First-principles data

[ωB97X-D3(BJ)] product complex of the gas-phase ligand exchange Ta((CH3)3CN)(N(CH3)2)3 + SiH2I2 → Ta((CH3)3CN)(N(CH3)2)2I + SiH2IN(CH3)2, singlet: tantalum–nitrogen distance for the bond that the reaction cleaves = 2.33 Å, tantalum-nitrogen bond order from Mayer analysis for the bond that the reaction breaks = 0.42, silicon–iodine distance for the bond that the reaction cleaves = 5.12 Å, silicon-iodine bond order from Mayer analysis for the bond that the reaction breaks = 0.00, distance between the Ta and I atoms that become bonded in the reaction = 2.72 Å, Mayer bond order (MBO) of the Ta–I bond created during the reaction = 1.00
[ωB97X-D3(BJ)] gas-phase ligand exchange Ta((CH3)3CN)(N(CH3)2)3 + BH3 → TaH((CH3)3CN)(N(CH3)2)2 + BH2N(CH3)2: reacting Ta-N bond length in reactant 1 = 2.00 Å, BO_Mayer(Ta–N) of the reacting bond in reactant 1 = 1.06, first reactant's Hirshfeld charge on tantalum = 0.67 e, separation between the B and H atoms of the second reactant's reacting bond = 1.20 Å, Mayer bond order of the reacting B-H bond in the second reactant = 0.98, q(B) (Hirshfeld, second reactant) = 0.18 e
[ωB97X-D3(BJ)] gas-phase ligand exchange via proton transfer TaI5 + (CH3)3CNH2 → Ta((CH3)3CNH)I4 + HI: distance between the newly bonded Ta and N atoms in the first product = 1.90 Å, Mayer bond order (MBO) of the newly formed Ta–N bond in the first product = 1.42, Hirshfeld partial charge on the Ta atom of the first product = 0.45 e, length of the newly formed H–I bond in the second product = 1.61 Å, H-I Mayer BO (bond formed, product 2) = 0.99